Simulation summary

- Na2[B(OH)4]Cl (P4/nmm): r²SCAN (remark: without LO-TO splitting) highest-frequency Γ mode without LO–TO splitting 3694 1/cm
- ordered W0.5Mo0.5 (Cmmm): r²SCAN (remark: without LO-TO splitting) highest-frequency Γ mode without LO–TO splitting 252 1/cm
- RbGdTe4 (P4/nbm): r2SCAN+rVV10 (remark: without LO-TO splitting) highest-frequency Γ mode without LO–TO splitting 181 1/cm
- C12H14CuN4O5 (C2): r2SCAN+rVV10 (remark: without LO-TO splitting) highest-frequency Γ mode without LO–TO splitting 3580 1/cm
- Mg3Ta2O8 (C2/c): r²SCAN (remark: without LO-TO splitting) highest-frequency Γ mode without LO–TO splitting 838 1/cm
- PrZnGa (P6_3/mmc): r²SCAN (remark: has imaginary modes; without LO-TO splitting) highest-frequency Γ mode without LO–TO splitting 201 1/cm
- LiSr3OsO6 (R-3c): r²SCAN (remark: without LO-TO splitting) highest-frequency Γ mode without LO–TO splitting 706 1/cm
- AgPtIrO6 (P-31c): r²SCAN (remark: without LO-TO splitting) highest-frequency Γ mode without LO–TO splitting 642 1/cm
- Ca3Rh(CN)3 (P63/m): r²SCAN (remark: without LO-TO splitting) highest-frequency Γ mode without LO–TO splitting 1811 1/cm
- RbSbB2O6 (Cc): r²SCAN (remark: without LO-TO splitting) highest-frequency Γ mode without LO–TO splitting 1407 1/cm
- Ag2CdZn3Ga2S8 (P1): r²SCAN (remark: without LO-TO splitting) highest-frequency Γ mode without LO–TO splitting 362 1/cm
- NaCuF3 (P21/c): r²SCAN (remark: without LO-TO splitting) highest-frequency Γ mode without LO–TO splitting 517 1/cm
- Al(SO4)F (C2/c): r²SCAN (remark: without LO-TO splitting) highest-frequency Γ mode without LO–TO splitting 1235 1/cm
- La4As2O3S6 (Iba2): r²SCAN (remark: without LO-TO splitting) highest-frequency Γ mode without LO–TO splitting 496 1/cm
- Sn2P2S6 (R-3): r2SCAN+rVV10 (remark: without LO-TO splitting) highest-frequency Γ mode without LO–TO splitting 560 1/cm
- TlHoTe2 (R-3m): r2SCAN+rVV10 (remark: without LO-TO splitting) highest-frequency Γ mode without LO–TO splitting 143 1/cm
- hexagonal NiSe (P6_3/mmc): r²SCAN (remark: without LO-TO splitting) highest-frequency Γ mode without LO–TO splitting 208 1/cm
- SrAg2InF8 (P-1): r²SCAN (remark: has imaginary modes; without LO-TO splitting) highest-frequency Γ mode without LO–TO splitting 459 1/cm
- Ca3Al2N4 (P2_1/c): r²SCAN (remark: without LO-TO splitting) highest-frequency Γ mode without LO–TO splitting 906 1/cm
- Sr2FeRuO6 (C2/m): r2SCAN+U (remark: without LO-TO splitting) highest-frequency Γ mode without LO–TO splitting 769 1/cm
- KF·4H2O (P21/c): r2SCAN+rVV10 (remark: without LO-TO splitting) highest-frequency Γ mode without LO–TO splitting 3683 1/cm
- γ-Ti3O5 (C2/c): PBEsol+U (remark: without LO-TO splitting) highest-frequency Γ mode without LO–TO splitting 739 1/cm
- MnP2O8 (C2/c): r2SCAN+U (remark: without LO-TO splitting) highest-frequency Γ mode without LO–TO splitting 1134 1/cm
- TaNbV2O6 (R3): r2SCAN+U (remark: without LO-TO splitting) highest-frequency Γ mode without LO–TO splitting 657 1/cm